Formula; Symmetry; Method; E_f [eV atom⁻¹]
intermetallic Sc3Ir4Zn; R-3m, rhombohedral; r²SCAN; -0.9